Task: estimate the HSE06 result for Y2Mn2O3S2 in I-4m2, tetragonal.
Answer: calculated smallest direct band-gap energy Eg,dir 3.72 eV

Q: What does HSE06 give for K4SrCr3O12 in P-3, trigonal?
A: The calculated smallest direct band-gap energy Eg,dir is 4.59 eV, the theoretical density is 2.72 g/cm³ and the decomposition energy ΔEd (compound minus competing phases) is 0 meV per atom.